Within r2SCAN meta-GGA, PbHfSiO$_{5}$ (P-1) (temperature: 300) is found to have a highest directional κ$_{L}$ at room temperature (r2SCAN) of 2.51 W/(m·K), an average lattice thermal conductivity κ$_{L}$ at room temperature without isotope scattering (Boltzmann transport equation, r2SCAN) of 2.04 W/(m·K), a fractional four-phonon contribution to the inverse lifetime of heat-carrying phonons at room temperature from Boltzmann transport theory at the r2SCAN level of 13.9 %, a cutoff MFP giving half of the total lattice thermal conductivity at room temperature by the BTE with the r2SCAN meta-GGA of 3.6 nm, a r2SCAN-BTE κ$_{l}$ ∥ a at room temperature of 1.92 W/(m·K) and a component of the lattice thermal conductivity tensor along b at room temperature (DFT-r2SCAN, BTE) of 1.86 W/(m·K).
Within r2SCAN meta-GGA, TlLa2TaMo2O12 (P-1) (temperature: 300) is found to have a highest directional κ$_{L}$ at room temperature (r2SCAN) of 1.01 W/(m·K), an average lattice thermal conductivity κ$_{L}$ at room temperature without isotope scattering (Boltzmann transport equation, r2SCAN) of 0.79 W/(m·K), a fractional four-phonon contribution to the inverse lifetime of heat-carrying phonons at room temperature from Boltzmann transport theory at the r2SCAN level of 23.1 %, a cutoff MFP giving half of the total lattice thermal conductivity at room temperature by the BTE with the r2SCAN meta-GGA of 0.9 nm, a r2SCAN-BTE κ$_{l}$ ∥ a at room temperature of 1.00 W/(m·K) and a component of the lattice thermal conductivity tensor along b at room temperature (DFT-r2SCAN, BTE) of 0.83 W/(m·K).
Within r2SCAN meta-GGA, Y$_{2}$W$_{3}$O$_{12}$ (P2$_{1}$/c) (temperature: 300) is found to have a highest directional κ$_{L}$ at room temperature (r2SCAN) of 0.98 W/(m·K), an average lattice thermal conductivity κ$_{L}$ at room temperature without isotope scattering (Boltzmann transport equation, r2SCAN) of 0.89 W/(m·K), a fractional four-phonon contribution to the inverse lifetime of heat-carrying phonons at room temperature from Boltzmann transport theory at the r2SCAN level of 12.0 %, a cutoff MFP giving half of the total lattice thermal conductivity at room temperature by the BTE with the r2SCAN meta-GGA of 1.1 nm, a r2SCAN-BTE κ$_{l}$ ∥ a at room temperature of 0.89 W/(m·K) and a component of the lattice thermal conductivity tensor along b at room temperature (DFT-r2SCAN, BTE) of 0.98 W/(m·K).
Within r2SCAN meta-GGA, Sr$_{2}$CeHfO$_{6}$ (P2$_{1}$/c) (temperature: 300) is found to have a highest directional κ$_{L}$ at room temperature (r2SCAN) of 3.38 W/(m·K), an average lattice thermal conductivity κ$_{L}$ at room temperature without isotope scattering (Boltzmann transport equation, r2SCAN) of 3.19 W/(m·K), a fractional four-phonon contribution to the inverse lifetime of heat-carrying phonons at room temperature from Boltzmann transport theory at the r2SCAN level of 12.3 %, a cutoff MFP giving half of the total lattice thermal conductivity at room temperature by the BTE with the r2SCAN meta-GGA of 29.5 nm, a r2SCAN-BTE κ$_{l}$ ∥ a at room temperature of 3.10 W/(m·K) and a component of the lattice thermal conductivity tensor along b at room temperature (DFT-r2SCAN, BTE) of 3.08 W/(m·K).
Within r2SCAN meta-GGA, TlBiHf$_{2}$(BO$_{3}$)$_{4}$ (R-3) (temperature: 300) is found to have a highest directional κ$_{L}$ at room temperature (r2SCAN) of 2.10 W/(m·K), an average lattice thermal conductivity κ$_{L}$ at room temperature without isotope scattering (Boltzmann transport equation, r2SCAN) of 1.64 W/(m·K), a fractional four-phonon contribution to the inverse lifetime of heat-carrying phonons at room temperature from Boltzmann transport theory at the r2SCAN level of 13.2 %, a cutoff MFP giving half of the total lattice thermal conductivity at room temperature by the BTE with the r2SCAN meta-GGA of 8.8 nm, a r2SCAN-BTE κ$_{l}$ ∥ a at room temperature of 2.10 W/(m·K) and a component of the lattice thermal conductivity tensor along b at room temperature (DFT-r2SCAN, BTE) of 2.10 W/(m·K).
Within r2SCAN meta-GGA, Ba$_{4}$AlNbO$_{8}$ (Cmmm) is found to have a highest directional κ$_{L}$ at room temperature (r2SCAN) of 5.91 W/(m·K).